Formula; Symmetry; System; Functional; Remark; Result; observed
ScCu2; I4/mmm; +0.8% biaxial strain in the (001) plane; PET-MAD-S 1.6 (machine-learned potential); -; "ΔE vs. the undeformed cell 0.829 meV atom⁻¹; mean in-plane normal stress in the tension-positive convention 1.114 GPa"; -
TaSiC2; P63mc, No. 186; uniaxial strain ∥ [1-100]: -2.25%, transverse dimensions constant; DFT (PBEsol); -; "DOS near EF (about ±0.2 eV) 0.367 states/eV per atom; ΔE vs. the undeformed cell 7.707 meV atom⁻¹; stress along the uniaxial loading direction (positive for tension) -9.000 GPa"; -
ordered Ta0.5Nb0.5Co2; R-3m, No. 166; -2% strain applied along the [1-100] axis; DFT (PBEsol); -; "DOS near EF (about ±0.4 eV) 1.446 states/eV per atom; spin polarization P close to the Fermi level -1.93 %; maximum local spin moment 0.114 μ_B; ΔE vs. the undeformed cell 5.815 meV atom⁻¹; stress along the uniaxial loading direction (positive for tension) -7.532 GPa"; -
ScYAl2N4; P4/mmm; -; r2SCAN meta-GGA; -; hole conductivity effective mass (directional harmonic mean) 0.335 m0; -
ordered Si0.5Ge2.5N4; I-4, No. 82; biaxially strained by -0.75% in the (001) plane; DFT (PBE); -; calculated VBM–CBM gap 2.21 eV; -
MgSnO2; P4mm, No. 99; -; PBE0@PBE; -; calculated smallest direct gap 3.612 eV; -
NbAlN2; P-3m1, No. 164; biaxially strained by +2.4% in the (0001) plane; MACE-MPA-0 (machine-learned potential); -; min. optical phonon freq. at Γ (imag. as negative) 134.6 cm^-1; -
Al3GaP4; P-43m; +1.6% biaxial strain in the (111) plane, other dimensions held; PET-OMat-S (machine-learned potential); -; "ΔE vs. the undeformed cell 6.541 meV atom⁻¹; mean in-plane normal stress in the tension-positive convention 3.018 GPa"; -
CaF2-type PtAl2; -; biaxially strained by -1% in the (001) plane; DFT (PBEsol); -; calculated VBM–CBM gap 0.00 eV; unstrained PtAl2 (Fm-3m): band gap = 0 eV (a metal, no gap)
Ge5SSe2Te2; Imm2, No. 44; -; PET-MAD-S 1.6 (machine-learned potential); -; mean atomic volume 24.7 Å³ per atom; -
ThZn2; P6/mmm, No. 191; -; PET-OMat-S (machine-learned potential); -; bulk modulus B 72 GPa; -
W2NCl8; P-1, No. 2; -; r2SCAN+rVV10; doubtful; DOS near EF (about ±0.4 eV) 0.382 states/eV per atom; -
ZrHfSiGe; Pmm2, No. 25; -; DFT-LDA; -; mean atomic volume 17.5 Å³ per atom; -
Ti4N4SO; Cm, No. 8; [001], [010] shear strain component = +3.38%; DFT (PBEsol); -; "ΔE vs. the undeformed cell 1.046 meV atom⁻¹; shear component of the stress tensor 0.597 GPa"; -
tetragonal perovskite PbTiO3; -; biaxially strained by -3.6% in the (110) plane; DFT (PBE); -; "hole conductivity effective mass (directional harmonic mean) 0.521 m0; ΔE vs. the undeformed cell 20.47 meV atom⁻¹; mean in-plane normal stress in the tension-positive convention -6.757 GPa"; -
RuW2NbO8; Cmmm, No. 65; uniaxial strain ∥ [001]: +4.5%, transverse dimensions constant; DFT (PBEsol); -; "ΔE vs. the undeformed cell 24.26 meV atom⁻¹; stress along the uniaxial loading direction (positive for tension) 15.62 GPa"; -